Crystal, System, Method, Remark, Result
CH2CF2* → CHCF2* + H* on Rh(100), -, RPBE//rev-vdW-DF2, -, reaction barrier measured from the adsorbed reactant 0.65 eV; TS energy vs. gas-phase reactant 0.10 eV
bare Pt(111), "Cl atom (in AlCl2; bonded to Al, and to Pt of the surface) of the adsorbed product of the step AlCl3 → AlCl2* + Cl*, coverage 0.94 per nm²", PBEsol ΔSCF on r2SCAN+rVV10 geometries, "its lab check passed, but had no case like this; the program warned about the relaxation's electronic state; the product may have lower forms", "Cl 2p3/2 binding energy (referenced to the Fermi level, calibrated to one measured line) 198.16 eV"